First-principles data

Crystal  Space group  Case  Method  Magnetic ions' share of the states at the poorer edge of that gap [%]
Mn3O5  P-1  -  PBEsol+DMFT at 600 K  54
CoCsCl₄  I4₁/a  double counting: following, kelvin: 600  PBEsol+DMFT at 600 K  83
Mn₂BiLaO₆  Cc  double counting: following, kelvin: 600  PBEsol+DMFT at 600 K  70
Cr₂HgO₄  Fd3̄m  double counting: following, kelvin: 600  PBEsol+DMFT at 600 K  0.0
V₂ZnO₄  I4₁/a  double counting: following, kelvin: 600  PBEsol+DMFT at 600 K  87
Na5Fe3O8  C2/m  double counting: following, kelvin: 600  PBEsol+DMFT at 600 K  25
RuFeBa₂O₆  P6̄m2  double counting: following, kelvin: 600  PBEsol+DMFT at 600 K  26
AgAs₂O₆  C2/m  double counting: following, kelvin: 600  PBEsol+DMFT at 600 K  46